DFT results

bare noncrystalline HfO$_{2}$, reaction Ru(tmm)(CO)3 → Ru(tmm)(CO)2* + CO (Ru(tmm)(CO)3 = tricarbonyl(trimethylenemethane)ruthenium) at a full inhibitor layer of aniline (bound by aniline → C6H6N* + H*; 1.7 per nm²), at a gas pressure of 10 Pa, in a 1.19 nm² simulation cell / transition-state theory on ωB97M-V//r2SCAN+rVV10 (remark: not checked against measurements; an unconfirmed saddle; one patch of a glass that a learned potential made; with estimated vibrations) / log10 of the net rate per site in s⁻¹ at 150 °C, for this reaction in the absence of competing ones: -13.4 / log10 of the net rate per site in s⁻¹ at 250 °C, for this reaction in the absence of competing ones: -11.0 / log10 of the net rate per site in s⁻¹ at 350 °C, for this reaction in the absence of competing ones: -9.4